Simulation summary

At the r²SCAN+D3(BJ)-ATM level, Sr₂CuP₂O₈ in #12 (remark: not the ground state) shows a net magnetization of 0.08 μ_B/atom.

According to HSE06 hybrid DFT, the (100) surface of iridium fluoride IrF₄ in #43 (14.0 Å slab) has a net magnetization of 0.33 μ_B/atom.

At the r2SCAN meta-GGA level, the (112̄0) surface of praseodymium aluminum hydride PrAlH₆ in #166 (6.3 Å slab) shows a net magnetization of 0.25 μ_B/atom.

At the TASK level, SmLu3S8 in P1 shows a net magnetization of 0.44 μ_B/atom.